Simulation summary

diamond cubic Si [Fd-3m], In on Si's site next to In on Si's site, net spin 0 μB at charge 0 and 1 μB at charge -1
functional: DD-r2SCAN
remark: such barriers missed their lab check, and real ones can be far lower
Marcus capture barrier (electron capture at charge 0): 0.08 eV
Marcus capture barrier (hole capture at charge -1): 0.47 eV